Computed values

Crystal & System & Method & Remark & Phonon thermal conductivity at room temperature and a defect density of 1 × 10¹⁷ cm⁻³ [W/(m·K)] & Phonon thermal conductivity at room temperature and a defect density of 1 × 10¹⁸ cm⁻³ [W/(m·K)] & Lattice thermal conductivity (LTC) with 1 × 10^19 defects/cm^3 at room temperature [W/(m·K)] & Lattice heat conductivity for 1 × 10²⁰ defects per cubic centimetre at room temperature [W/(m·K)] & Lattice thermal conductivity κ_L (300 K, 1e21 defects/cm³) [W/(m·K)] \\
\hline
3C-carborundum & O interstitial defect, neutral charge state & r2SCAN + T-matrix and Boltzmann transport & this method missed its lab check; rough, as an atom is too loosely held to be harmonic & 504 & 497 & 439 & 260 & 88.6 \\